orthorhombic C2N2Se2 in P212121 was studied in r2SCAN+rVV10, where its density equals 2.88 g/cm³, its energy above competing phases equals 598 meV/atom and its cohesive energy equals 4.49 eV/atom.